Computed values

Within PBE+D3(BJ), WCrAs2Cl2 (space group P-6m2) is found to have an average DOS within approximately ±0.2 eV of the Fermi level of 0.730 states/eV per atom, a DOS spin polarization near EF of 10.14 % and a max. atomic spin moment ms of 0.469 μB.
Within DFT (PBE), Ag4AsI (space group I4/mmm) is found to have an average DOS within approximately ±0.2 eV of the Fermi level of 0.366 states/eV per atom.